formula	system	theory	remark	result
W-doped antipolar o-Hf0.5Zr0.5O2 (Pbca) with 12.5% W and 6.25% compensating vacancies, both as fractions of the cation sites	stress-free, one quasi-random Zr14Hf12W4O64 cell	HSE06 on r2SCAN+rVV10 geometries	not checked against measurements	computed energy gap (counting any defect levels) 3.70 eV
polar Pca2₁ phase of HfO2 with 12.5 cat.% Al and F on 6.25% of anion sites	stress-free, one quasi-random Hf28Al4O60F4 cell	HSE06	not checked against measurements; a more distorted form of the stress-free polar phase is lower	computed energy gap (counting any defect levels) 6.21 eV
monoclinic (P21/c) Hf0.5Zr0.5O2 with Sr on 3.12% of the cation sites and compensating vacancies on 1.56% of the O sites	clamped to the polar phase's (111) plane at +3% biaxial strain, in its own lowest orientation, one quasi-random Zr16Hf15SrO63 cell	HSE06 on r2SCAN+rVV10 geometries	not checked against measurements	computed energy gap (counting any defect levels) 5.20 eV
rock salt Al0.67Sc0.33N with Ga on 25% of the cation sites	stress-free, one quasi-random Al20Sc16Ga12N48 cell	HSE06 on r2SCAN+rVV10 geometries	this method missed its lab check	computed energy gap (counting any defect levels) 2.78 eV
cubic rocksalt (B1) GaN with magnesium and niobium substituting 16.7% and 8.33% of the cations, respectively	stress-free, one quasi-random Ga36Mg8Nb4N48 cell	HSE06 on r2SCAN+rVV10 geometries	this method missed its lab check	computed energy gap (counting any defect levels) 2.54 eV
polar Pca2₁ phase of Hf0.5Zr0.5O2 with 3.12 cat.% Gd and F on 1.56% of anion sites	stress-free, one quasi-random Zr16Hf15GdO63F cell, lowest unconstrained path found for polarization reversal in 32 formula units	HSE06 on r2SCAN+rVV10 geometries	4f levels left out	computed energy gap (at the transition state) 5.75 eV
zinc blende AlN doped with 6.25% B on the cation sites	stress-free, one quasi-random Al45B3N48 cell	r2SCAN	the same calculation in HSE06 missed its lab check	computed energy gap (counting any defect levels) 3.86 eV
monolayer MoSSe (Se-Mo-S from bottom to top) on monolayer WSe2 with AbA CbC stacking	sites lettered from the bottom, anions in capitals, strained to a common lattice	HSE06 on r2SCAN+rVV10 geometries	not checked against measurements	computed energy gap 1.64 eV
perovskite (SrTiO3)_8 cell with 1 O missing and Sc occupying 2 of the Ti positions	lowest arrangement found, stress-free, space group P1	DD-PBE0 on r2SCAN+rVV10 geometries	not checked against measurements	computed energy gap 4.17 eV
antipolar orthorhombic (Pbca) ZrO2 with Y on 12.5% of the cation sites and compensating vacancies on 3.12% of the O sites, with the dopants filling adjacent cation planes in turn, normal to the polar phase's a axis	stress-free, Zr28Y4O62 cell	HSE06 on r2SCAN+rVV10 geometries	not checked against measurements	computed energy gap (counting any defect levels) 5.25 eV
rutile TiO2 supercell (16 formula units) containing 1 oxygen vacancy and 2 Al substituting for Ti	lowest arrangement found, (110) film clamped to the lattice of MoO2, space group C2	HSE06 on r2SCAN+rVV10 geometries	not checked against measurements; the rutile cell can't hold a distortion that may lower it; for one orientation of the dopants	computed energy gap 3.62 eV
orthorhombic antipolar Hf0.5Zr0.5O2 (space group No. 61, Pbca) containing gadolinium on 6.25% of its cation sites and charge-balancing oxygen vacancies on 1.56% of its O sites	clamped to the polar phase's (001) plane at -2% biaxial strain, in its own lowest orientation, one quasi-random Hf15Zr15Gd2O63 cell	HSE06 on r2SCAN+rVV10 geometries	not checked against measurements; 4f levels left out	computed energy gap (counting any defect levels) 5.06 eV
wurtzite Al0.75Sc0.25N with B on 2.08% of the cation sites	stress-free, one quasi-random Al35Sc12BN48 cell	HSE06	this method missed its lab check	computed energy gap (counting any defect levels) 4.72 eV
layered hexagonal (held flat) Al0.67Sc0.33N with Ca on 12.5% of the cation sites and compensating vacancies on 4.17% of the N sites	stress-free, one quasi-random Al26Sc16Ca6N46 cell	PBEsol	the same calculation in HSE06 missed its lab check	computed energy gap (counting any defect levels) 1.04 eV
layered hexagonal (held flat) AlN with B on 16.7% of the cation sites, with the dopants confined to every second basal plane	stress-free, Al40B8N48 cell	HSE06 on r2SCAN+rVV10 geometries	this method missed its lab check	computed energy gap (counting any defect levels) 4.36 eV
Mg-doped m-Hf0.5Zr0.5O2 (P21/c), 3.12 cat% Mg, with 1.56% compensating O vacancies	clamped to the polar phase's (001) plane at +2% biaxial strain, in its own lowest orientation, one quasi-random Zr16Hf15MgO63 cell	HSE06 on r2SCAN+rVV10 geometries	not checked against measurements	computed energy gap (counting any defect levels) 5.39 eV
m-phase ZrO2 (P21/c) containing lanthanum at 6.25% and tantalum at 6.25% of all cations	clamped to the polar phase's (001) plane at -2% biaxial strain, in its own lowest orientation, one quasi-random Zr28La2Ta2O64 cell	PBEsol	not checked against measurements	computed energy gap (counting any defect levels) 3.50 eV
Mg and Ta co-doped wurtzite AlN (16.7% and 8.33% of cation sites, respectively)	(0001) film at 0% biaxial strain, one quasi-random Al36Mg8Ta4N48 cell	LDA	the same calculation in HSE06 missed its lab check	computed energy gap (counting any defect levels) 1.98 eV
rutile TiO2 supercell (8 formula units) containing 1 oxygen vacancy and 2 Ga substituting for Ti	lowest arrangement found, (110) film clamped to the lattice of RuO2, space group P1	HSE06 on r2SCAN+rVV10 geometries	not checked against measurements; for one orientation of the dopants	computed energy gap 3.62 eV
polar Pca2₁ Hf0.5Zr0.5O2 containing Ca on 3.12% of cation sites together with compensating O-site vacancies on 1.56% of O sites	clamped to the polar phase's (001) plane at -1% biaxial strain, in its own lowest orientation, one quasi-random Zr16Hf15CaO63 cell	r2SCAN	not checked against measurements	computed energy gap (counting any defect levels) 4.06 eV
rutile TiO2 supercell (12 formula units) containing 1 oxygen vacancy and 2 Al substituting for Ti	lowest arrangement found, stress-free, space group Pm	DD-PBE0 on r2SCAN+rVV10 geometries	not checked against measurements	computed energy gap 3.37 eV
planar layered-hexagonal AlN, constrained flat	clamped to the wurtzite phase's (0001) plane at -3% biaxial strain	HSE06 on r2SCAN+rVV10 geometries	this method missed its lab check	computed energy gap 5.17 eV
a 3-layer stack of H-MoTe2 in AbA CaC AcA stacking	sites lettered from the bottom, anions in capitals	HSE06 on r2SCAN+rVV10 geometries	not checked against measurements	computed energy gap 1.39 eV
wz-GaN with Si and compensating vacancies on 12.5% and 4.17% of the cation lattice sites, respectively	stress-free, one quasi-random Ga40Si6N48 cell, lowest unconstrained path found for polarization reversal in 48 formula units	HSE06 on r2SCAN+rVV10 geometries	-	computed energy gap (at the transition state) 2.57 eV